Calculated properties

Q: What does LDA give for AsBi₂P₃ in Cm (remark: doubtful: it relaxed to a cell whose proportions differ from the given one's by over 8%)?
A: The alloy formation enthalpy from the Cm parent compounds AsP₅ and AsBi₅ is 105.5 meV/atom.